When the reaction Si-H* + Mo(PhEt)2 → Si-Mo(PhEt)(PhEt·H)* (Mo(PhEt)2 = bis(ethylbenzene)molybdenum) on (0001) face of 4H-SiC with a single hydrogen atom on every outermost silicon (0.98 nm² supercell) is calculated with r2SCAN+rVV10 (remark: this method missed its lab check on barriers; a higher saddle may lie on the way; a lower path may exist; a structure isn't fully relaxed; crowded by its periodic images; on the hexagonally stacked one of this polytype's two terraces; other bonds change too), the transition-state energy referenced to the reactants at infinite separation is 2.46 eV.
When the reaction HfCl4 → HfCl4 (which only trades Cl with the surface, and is left with no bond to it) on β-Si3N4(0001) with 6.0 Cl and 6.0 NH per nm² (1.50 nm² cell) is calculated with rev-vdW-DF2//r2SCAN+rVV10 (remark: r2SCAN+rVV10 missed its lab check on barriers), the activation energy from the adsorbed state is 1.59 eV and the transition-state energy referenced to the reactants at infinite separation is 1.30 eV.
When H2 adsorbed on a full inhibitor layer of butylphosphonic acid (bound by BuPO3H2 + OH* → PC4H10O3* + H2O; 3.4 per nm²) on amorphous MoO3 with 4.1 OH per nm² (a model of molybdenum's native oxide) (1.46 nm² cell) is calculated with r2SCAN+rVV10 (remark: this method missed its lab check on layers' densities and losses; one patch of a glass that a learned potential made; the reference surface relaxed to a lower form), the E_ads of the molecule (negative = bound) is -0.07 eV.
We ran transition-state theory on HSE06-D3(BJ)//r2SCAN+rVV10 on the reaction O-[C3H9Si]* + Ru(EtCp)2 → O-Ru(EtCp)* + [C3H9Si]EtCp (Ru(EtCp)2 = bis(ethylcyclopentadienyl)ruthenium) at a full inhibitor layer of (dimethylamino)trimethylsilane (bound by SiMe3(NMe2) + H* → SiC3H9* + C2H7N; 2.3 per nm²), less one molecule per cell, on hydroxylated rutile SnO2(110) surface, terminal OH density 4.7 nm⁻² and bridging OH density 4.7 nm⁻² (1.29 nm² supercell, gas pressure 10 Pa) (remark: not checked against measurements; a higher saddle may lie on the way; a product has no bond to the surface, and might desorb; from a constrained structure, not a true saddle; its electronic state is in doubt; may be too low, as electrons probably enter the slab's coarsely sampled conduction band; other bonds change too; sensitive to the slab's thickness; the true top may be higher; with estimated vibrations) and found that its log10 of the site-normalised net rate (s⁻¹) at 150 °C, parallel reactions not considered is -55.1, its log10 of the site-normalised net rate (s⁻¹) at 250 °C, parallel reactions not considered is -43.9 and its log10 of the site-normalised net rate (s⁻¹) at 350 °C, parallel reactions not considered is -36.3.
We ran rev-vdW-DF2//r2SCAN+rVV10 on the reaction Hf(NEtMe)4 → C12H31HfN4* + H* (by C-H scission; Hf(NEtMe)4 = tetrakis(ethylmethylamido)hafnium) on disordered RuO2/Ru(0001) with 3.8 OH nm⁻², a stand-in for ruthenium's native oxide (1.57 nm² supercell) (remark: r2SCAN+rVV10 missed its lab check on barriers; a lower, reacted state exists; a structure isn't fully relaxed; includes a change of the surface's moments; includes a rearrangement of the surface; its electronic state is in doubt; one patch of a glass that a learned potential made) and found that its activation energy from the adsorbed state is 0.07 eV.
When the reaction Hf(NMe2)4 → Hf(NMe2)3* + NMe2* (Hf(NMe2)4 = tetrakis(dimethylamido)hafnium) at a full inhibitor layer of 1,3-diisopropylimidazol-2-ylidene (bound by IiPr → C9H15N2* + ½ H2; 1.9 per nm²) on clean (0001) facet of Ru (1.57 nm² supercell, gas pressure 10 Pa) is calculated with transition-state theory on rev-vdW-DF2//r2SCAN+rVV10 (remark: not checked against measurements; from a constrained structure, not a true saddle; the final products' energy is unknown; with estimated vibrations), the log10 of the site-normalised net rate (s⁻¹) at 150 °C, parallel reactions not considered is -57.0, the log10 of the site-normalised net rate (s⁻¹) at 250 °C, parallel reactions not considered is -47.4 and the log10 of the site-normalised net rate (s⁻¹) at 350 °C, parallel reactions not considered is -40.8.
When AlCl3 adsorbed on a full inhibitor layer of (dimethylamino)trimethylsilane (bound by SiMe3(NMe2) → SiC5H14N* + ½ H2; 2.0 per nm²) on clean (110) facet of Mo (1.54 nm² supercell) is calculated with transition-state theory on rev-vdW-DF2//r2SCAN+rVV10 (remark: not checked against measurements; the inhibitors move aside, over an unknown barrier; with estimated vibrations), the Arrhenius parameter Ea of molecular desorption at 250 °C is 1.89 eV, the log10[k_des,mol (s⁻¹)] at 150 °C is -5.7, the log10[k_des,mol (s⁻¹)] at 250 °C is -1.3 and the log10[k_des,mol (s⁻¹)] at 350 °C is 1.6.
When (cyclopentadienyl)tris(dimethylamido)hafnium adsorbed on a full inhibitor layer of 1-octanethiol (bound by OctSH + OH* → C8H17S* + H2O; 4.2 per nm²), less one molecule per cell, on amorphous HfO2 with 6.7 OH per nm² (1.19 nm² cell) is calculated with r2SCAN+rVV10 (remark: one patch of a glass that a learned potential made), the closest Hf···H contact, Hf of the molecule to H of an inhibitor is 3.30 angstrom, the height of the precursor's Hf relative to the undisturbed layer's topmost non-H atom is 0.4 angstrom and the adsorbate net charge from Bader analysis is 0.02 e.
When the reaction [C8H17O3P]H* + MoO2Cl2 → [C8H17O3P]MoOCl2(OH)* at a full inhibitor layer of octylphosphonic acid (bound by OctPO3H2 → PC8H18O3* + ½ H2; 5.0 per nm²) on bare TiN(100) slab (1.78 nm² supercell) is calculated with rev-vdW-DF2//r2SCAN+rVV10 (remark: not checked against measurements), the energy of the adsorbed products relative to the separated reactants is -1.09 eV.
We ran transition-state theory on r2SCAN+rVV10 on the reaction C2H2N3* + H2 → triazole + H* at a full inhibitor layer of 1,2,4-triazole (bound by triazole → C2H2N3* + ½ H2; 5.4 per nm²) on bare Cu(111) (1.48 nm² cell, gas at 10 Pa) (remark: this method missed its lab check on layers' densities and losses; a higher saddle may lie on the way; a lower path may exist; an unconfirmed saddle; the loss may only thin the layer; with estimated vibrations) and found that its log10 of the site-normalised net rate (s⁻¹) at 150 °C, parallel reactions not considered is -8.5, its log10 of the site-normalised net rate (s⁻¹) at 250 °C, parallel reactions not considered is -6.2, its log10 of the site-normalised net rate (s⁻¹) at 350 °C, parallel reactions not considered is -4.5 and its log10 of the site-normalised net rate (s⁻¹) at 450 °C, parallel reactions not considered is -3.3.
We ran transition-state theory on r2SCAN+rVV10 on Si(NCO)4 adsorbed on a full inhibitor layer of (dimethylamino)trimethylsilane (bound by SiMe3(NMe2) + H* → SiC3H9* + C2H7N; 2.8 per nm²), less one molecule per cell, on a-SiO2 slab with 4.1 surface OH per nm² (1.45 nm² supercell) (remark: not checked against measurements; one patch of a glass that a learned potential made; the slab has a lower form; with estimated vibrations) and found that its Arrhenius parameter Ea of molecular desorption at 250 °C is 0.81 eV, its log10 of the pre-exponential for desorption of the adsorbed molecule without reaction, in s⁻¹, at 250 °C is 17.8, its log10[k_des,mol (s⁻¹)] at 150 °C is 8.2, its log10[k_des,mol (s⁻¹)] at 250 °C is 10.0 and its log10[k_des,mol (s⁻¹)] at 350 °C is 11.3.
When the reaction O-[C4H11Si]* + MoO2Cl2 → O-MoOCl2(O[C4H11Si])* at a full inhibitor layer of butylsilane (bound by SiH3(nBu) + H* → SiC4H11* + H2; 2.7 per nm²), less one molecule per cell, on a-Al2O3 slab with 7.2 surface OH per nm² (1.11 nm² supercell) is calculated with optB88-vdW//r2SCAN+rVV10 (remark: not checked against measurements; an unconfirmed saddle; one patch of a glass that a learned potential made; the slab has a lower form; the top may be a constrained point on the way into the layer), the transition-state energy referenced to the reactants at infinite separation is -0.18 eV and the activation energy from the adsorbed state is 0.54 eV.